Calculated properties

At the r²SCAN with HSE06 band edges level, Mg replacing Al (MgAl) in AlGa₃N₄ (P-43m, no. 215) (in the growth environment that most promotes this defect) (remark: further charges may be stable) shows a defect formation energy ΔHD,q (q = 0, EF = EV) of 2.16 eV and a defect formation energy ΔHD,q (q = -1, EF = EV) of 2.84 eV.
According to r²SCAN with HSE06 band edges, Mo at an interstitial site (Moᵢ) in monoclinic HfO₂ (in the growth environment that most promotes this defect) (remark: further charges may be stable) has a defect formation energy ΔHD,q (q = 0, EF = EV) of 6.30 eV.
At the r²SCAN with HSE06 band edges level, Mg replacing La (MgLa) in rhombohedral GaLaO₃ (in the growth environment that most promotes this defect) (remark: further charges may be stable) shows a defect formation energy ΔHD,q (q = +1, EF = EV) of 2.27 eV and a defect formation energy ΔHD,q (q = -1, EF = EV) of 4.02 eV.
At the r²SCAN with HSE06 band edges level, the N self-interstitial (Nᵢ) in Zr₂N₂Se (P6₃/mmc, no. 194) (in the growth environment that most promotes this defect) shows a defect formation energy ΔHD,q (q = +1, EF = EV) of 4.11 eV, a defect formation energy ΔHD,q (q = 0, EF = EV) of 4.43 eV, a defect formation energy ΔHD,q (q = -1, EF = EV) of 5.13 eV, a defect formation energy ΔHD,q (q = -2, EF = EV) of 6.50 eV and a defect formation energy ΔHD,q (q = -3, EF = EV) of 7.10 eV.